DFT results

DFT-r2SCAN run on C vacancy with added 3 H near the interface of nitrided SiO2 on the polar faces of 4H-SiC, 3.8 Å deep on the 4H-SiC side of interface 1, nitrided SiO2/Si-face 4H-SiC(0001) (remark: one site in one model; not checked against measurements) finished: binding energy (positive if bound) relative to 3 free H atoms (Fermi level at the CBM of 4H-SiC) = 6.71 eV